C_Si–H complex near the interface between SiO2 and the polar faces of 4H-SiC, d = 5.8 Å into 4H-SiC, interface 1: SiO2/Si-face 4H-SiC(0001)
functional: HSE06 hybrid DFT
remark: one site in one model; the passivant doesn't stay bonded at the defect; this method missed its lab check
E(+1/0) − E_V in terms of the 4H-SiC valence band edge: 1.50 eV
E(0/-1) − E_V in terms of the 4H-SiC valence band edge: 2.75 eV